{"formula": "cubic cadmium telluride", "case": "vacancy-iodine pair (Va(Cd)–I(Te)), charge -1, atom: I with 3 Cd at 2.98 Å, part of the defect", "xc": "PBEsol ΔSCF on r2SCAN geometries", "remark": "such values missed their lab check, which had only other elements", "I 3d binding energy minus that of iodine substituting for tellurium in charge state +1 [eV]": -0.68}